amorphous SiO2 surface bearing 4.1 OH groups per nm², aniline adsorbed, 1.45 nm² supercell by r2SCAN+rVV10 (remark: one patch of a glass that a learned potential made; the slab has a lower form) -> shortest nitrogen–hydrogen distance, from the molecule to the surface 1.73 angstrom, net QTAIM (Bader) charge of the adsorbed species 0.11 e
TiN(111) terminated by a full O overlayer where the next N plane would sit, with one H per three O, pyridine adsorbed, 0.93 nm² supercell by r2SCAN+rVV10 -> shortest nitrogen–hydrogen distance, from the molecule to the surface 1.61 angstrom, net QTAIM (Bader) charge of the adsorbed species 0.08 e
amorphous Si3N4, surface groups: 4.3 NH2/nm² + 4.3 NH/nm², (dimethylamino)trimethylsilane adsorbed, 1.16 nm² supercell by r2SCAN+rVV10 (remark: one patch of a glass that a learned potential made; the slab has a lower form) -> shortest nitrogen–hydrogen distance, from the molecule to the surface 2.12 angstrom, net QTAIM (Bader) charge of the adsorbed species 0.01 e